DFT results

formula, space group, case, functional, remark, result
MoNi, P4/mmm, -, PBE, doubtful: it includes the strain energy of another functional's geometry, formation energy 0.03 eV/atom
ScGaYAlN4, "Pm, No. 6", "neutral Y_Sc, 32-atom cell, from the pure elements", MACE-MPA-0 (machine-learned potential), -, formation energy 0.34 eV